First-principles data

[HISS] YNiZn3 (P21/m), (100) surface, 12.1 Å film (remark: doubtful: it includes the strain energy of another functional's geometry): surface formation energy = 1.02 J m-2
[PBEsol+D3(BJ)] TlGaF6 (R-3), Zn_Ga, substituted fraction x = 1/4 (remark: doubtful: it includes the strain energy of another functional's geometry): substitutional energy = 4.24 eV
[r2SCAN] Fe2CoGe (F-43m), Ru substituting for Ge, 1 in 8: average DOS within approximately ±0.4 eV of the Fermi level = 0.623 states/eV per atom, spin polarization near the Fermi level = -31.94 %, maximum site-projected spin moment = 2.875 μ_B
[r2SCAN] Ni5Al2Ge (C2/m), As_Ge, substituted fraction x = 1/4: a = 5.231 angstrom, b = 5.234 angstrom, average bond length at the dopant site (12 nearest neighbors) = 2.547 angstrom, per-atom volume change ΔV/V0 = 0.208 %